{"compound": "o'-phosphorus pentoxide", "method": "r²SCAN+rVV10", "single-crystal elastic constant C11 [GPa]": 72.7, "single-crystal elastic constant C12 [GPa]": 28.7, "single-crystal elastic constant C13 [GPa]": 2.7, "single-crystal elastic constant C22 [GPa]": 270, "single-crystal elastic constant C23 [GPa]": 30.6, "single-crystal elastic constant C33 [GPa]": 75.1}
{"compound": "samarium fluoride", "space_group": "Pnma, #62", "method": "r2SCAN meta-GGA", "single-crystal elastic constant C44 [GPa]": 52.5, "single-crystal elastic constant C55 [GPa]": 64.5, "single-crystal elastic constant C66 [GPa]": 55.7}
{"compound": "NiV₅(PO₄)₆", "space_group": "P1, #1", "method": "r²SCAN+U", "single-crystal elastic constant C45 [GPa]": -5.8, "single-crystal elastic constant C46 [GPa]": -2.9, "single-crystal elastic constant C56 [GPa]": 9.1}
{"compound": "Ba₃Zn₃Al", "space_group": "Cmcm, #63", "method": "r2SCAN meta-GGA", "single-crystal elastic constant C11 [GPa]": 66.2, "single-crystal elastic constant C12 [GPa]": 15.4, "single-crystal elastic constant C13 [GPa]": 16.5, "single-crystal elastic constant C22 [GPa]": 46.0, "single-crystal elastic constant C23 [GPa]": 15.2, "single-crystal elastic constant C33 [GPa]": 26.1}
{"compound": "TiWO4", "space_group": "P2/m", "method": "r²SCAN+U", "single-crystal elastic constant C44 [GPa]": 96.2, "single-crystal elastic constant C55 [GPa]": 249, "single-crystal elastic constant C66 [GPa]": 103, "single-crystal elastic constant C15 [GPa]": 4.2, "single-crystal elastic constant C25 [GPa]": -14.4, "single-crystal elastic constant C35 [GPa]": 6.2}
{"compound": "Ba3FeSb2O6", "space_group": "C2/m", "method": "r²SCAN+U", "single-crystal elastic constant C11 [GPa]": 156, "single-crystal elastic constant C12 [GPa]": 48.6, "single-crystal elastic constant C13 [GPa]": 36.8, "single-crystal elastic constant C22 [GPa]": 140, "single-crystal elastic constant C23 [GPa]": 34.2, "single-crystal elastic constant C33 [GPa]": 161}
{"compound": "Th₂Ta₂O₉", "space_group": "C222₁, #20", "method": "r2SCAN meta-GGA", "single-crystal elastic constant C44 [GPa]": 86.9, "single-crystal elastic constant C55 [GPa]": 77.6, "single-crystal elastic constant C66 [GPa]": 58.9}
{"compound": "La₈Co₃Rh", "space_group": "Cm, #8", "method": "r2SCAN meta-GGA", "single-crystal elastic constant C11 [GPa]": 45.2, "single-crystal elastic constant C12 [GPa]": 21.4, "single-crystal elastic constant C13 [GPa]": 19.6, "single-crystal elastic constant C22 [GPa]": 57.1, "single-crystal elastic constant C23 [GPa]": 22.1, "single-crystal elastic constant C33 [GPa]": 54.1}
{"compound": "Rb2AuH", "space_group": "Cmcm", "method": "r²SCAN+rVV10", "single-crystal elastic constant C44 [GPa]": 6.9, "single-crystal elastic constant C55 [GPa]": 12.6, "single-crystal elastic constant C66 [GPa]": 6.4}
{"compound": "TlCu₂Te₂", "space_group": "I4/mmm, #139", "method": "r2SCAN meta-GGA", "single-crystal elastic constant C11 [GPa]": 64.3, "single-crystal elastic constant C12 [GPa]": 22.5, "single-crystal elastic constant C13 [GPa]": 24.0, "single-crystal elastic constant C33 [GPa]": 52.9, "single-crystal elastic constant C44 [GPa]": 14.1, "single-crystal elastic constant C66 [GPa]": 7.6}
{"compound": "Sr₄Ag₃Au", "space_group": "Pmm2, #25", "method": "r2SCAN meta-GGA", "single-crystal elastic constant C11 [GPa]": 46.6, "single-crystal elastic constant C12 [GPa]": 26.8, "single-crystal elastic constant C13 [GPa]": 22.1, "single-crystal elastic constant C22 [GPa]": 54.7, "single-crystal elastic constant C23 [GPa]": 24.9, "single-crystal elastic constant C33 [GPa]": 48.0}
{"compound": "Ba₂In₅Ge₃", "space_group": "P4̄m2, #115", "method": "r2SCAN meta-GGA", "single-crystal elastic constant C11 [GPa]": 62.7, "single-crystal elastic constant C12 [GPa]": 46.2, "single-crystal elastic constant C13 [GPa]": 27.7, "single-crystal elastic constant C33 [GPa]": 75.7, "single-crystal elastic constant C44 [GPa]": 19.6, "single-crystal elastic constant C66 [GPa]": 17.9}